Q: What does r2SCAN on HSE06 geometries give for a complex of an As-on-Ga antisite and Be at the Ga position in GaAs (charge 0, spin 1/2, about Cs symmetry, nucleus: As with 4 As at 2.52 to 2.58 Å, part of the defect, 2.58 Å from the atom with the most spin)?
A: The eQV_zz/h at the ⁷⁵As nucleus is -17.8 MHz and the Voronoi atomic spin population ρ is 0.048 electrons.

Q: What does DD-PBE0 on HSE06 geometries give for As on N's site next to interstitial H in wurtzite GaN in P63mc (charge 0, spin 1/2, about Cs symmetry, nucleus: As with 4 Ga at 2.27 to 2.30 Å, part of the defect, 3.21 Å from the atom with the most spin) (remark: this charge is never the stable one; the sign means little, as η is near 1)?
A: The eQV_zz/h at the ⁷⁵As nucleus is 14.3 MHz.

Q: What does DD-PBE0 on HSE06 geometries give for As on Ge's site next to F on O's site in rutile GeO2 in P42/mnm (charge +1, spin 1/2, about Cs symmetry, nucleus: As with 5 O at 1.78 to 1.94 Å, part of the defect and with the most spin) (remark: this charge is never the stable one)?
A: The eQV_zz/h at the ⁷⁵As nucleus is -62.2 MHz and the Voronoi atomic spin population ρ is 0.338 electrons.